Simulation summary

Ga3Al2P3As2 (R3m) / PET-OMat-S (machine-learned potential) (remark: without LO-TO splitting) / highest phonon wavenumber at q = 0 (without LO–TO splitting) 435 cm^-1
wurtzite MgO (P63mc), neutral O interstitial, 36-atom cell, Mg-rich / PBE+D3(BJ) (remark: doubtful: it includes the strain energy of another functional's geometry) / ΔE_f 7.03 eV
cubic Si3N4, neutral N-site vacancy, Si-rich limit, 28-atom supercell / r²SCAN / ΔE_f 3.64 eV
ScCoTe (F-43m) / PW91 / calculated lowest direct bandgap 1.347 eV